Simulation summary

amorphous SiO2 after drying, with 1.4 free OH/nm² and exposed, strained Si centers, Si atom (bonded to 3 C and N; one of 2 alike) of intact adsorbed SiMe3(NHSiMe3), coverage 0.69 per nm²; r2SCAN on r2SCAN+rVV10 geometries (remark: one small patch, and a learned potential made the glass; the surface is metastable, as it has a lower form); ground-state partial charge on Si from Bader analysis 2.83 e; QTAIM charge of Si in the presence of the core hole, including the hole's charge 1.94 e; number of electrons gained by the adsorbate on core-hole formation from Bader analysis, which overestimates the charge transfer 0.09; range of initial-state Si 2p3/2 core-level shifts among like atoms (max − min) 0.11 eV